Computed values

Crystal  System  Theory  Remark  Activation energy for motion of an equal area of pristine domain wall [eV]
Al in place of Zr paired with a vacancy of O at the 180° domain wall on (100) in polar orthorhombic (Pca21) ZrO2  with the tetragonal pattern reversed and the polar layers in register, charge +1, defect at (0, 0, 0) and (-0.25, -0.25, 0.25) of the non-polar parent's cell, 3-fold O site, one defect per 51 Å² of wall, wall moving with oxygen crossing the cation plane  r2SCAN+rVV10  not checked against measurements  0.077
La on the Hf sublattice paired with a missing O atom at the 180° ferroelectric domain wall on (010) in polar orthorhombic (Pca2₁) Hf0.5Zr0.5O2  with the tetragonal pattern reversed and the polar layers in register, which is locally Pbca, cations ordered in planes that alternate along c, charge +1, defect at (0, 0, 0) and (0.25, -0.25, 0.25) of the non-polar parent's cell, 3-fold O site, one defect per 53 Å² of wall, wall moving with oxygen crossing the cation plane  r2SCAN on r2SCAN+rVV10 geometries  not checked against measurements  0.774
Y dopant on the Hf site at the 180° (110) domain wall in orthorhombic Pca2_1 HfO2  with the tetragonal pattern reversed and the polar layers in register, charge -1, defect at (0, 0, 0) of the non-polar parent's cell, one defect per 73 Å² of wall, wall moving with oxygen crossing the cation plane  r2SCAN on r2SCAN+rVV10 geometries  not checked against measurements; depends on the cell's width  0.283
V_O at the 180° (100) domain wall in orthorhombic Pca2_1 ZrO2  with the tetragonal pattern kept and the polar layers in register, charge 0, defect at (0.25, 0.75, 0.25) of the non-polar parent's cell, 3-fold O site, one defect per 51 Å² of wall, wall moving with oxygen staying in its cation tetrahedron  LDA on r2SCAN+rVV10 geometries  not checked against measurements; depends on the cell's width  0.186
Nb-for-Ti substitution at the (110) 180° domain wall of tetragonal PbTiO3  with a and b clamped to SrTiO3, charge +1, defect at (0.5, 0.5, 0.5) of the non-polar parent's cell, one defect per 91 Å² of wall  r2SCAN+rVV10  not checked against measurements  0.339
Ti dopant on the Hf site at the 180° (100) domain wall in orthorhombic Pca2_1 HfO2  with the tetragonal pattern kept and the polar layers in register, charge 0, defect at (0, 0, 0) of the non-polar parent's cell, one defect per 51 Å² of wall, wall moving with oxygen staying in its cation tetrahedron  LDA on r2SCAN+rVV10 geometries  not checked against measurements; depends on the cell's width  0.316
Y on the Hf sublattice paired with a missing O atom at the 180° ferroelectric domain wall on (010) in polar orthorhombic (Pca2₁) Hf0.5Zr0.5O2  with the tetragonal pattern kept and the polar layers in register, cations ordered in planes that alternate along c, charge +1, defect at (0, 0, 0) and (-0.25, -0.25, 0.25) of the non-polar parent's cell, 3-fold O site, one defect per 53 Å² of wall, wall moving with oxygen staying in its cation tetrahedron  PBEsol on r2SCAN+rVV10 geometries  not checked against measurements  0.127
Cd replacing Al at the 180° (10-10) DW in wurtzite-phase AlN  the zigzag inversion boundary IDB*, charge -1, one defect per 93 Å² of wall, wall moving held flat  r2SCAN on r2SCAN+rVV10 geometries  not checked against measurements  3.110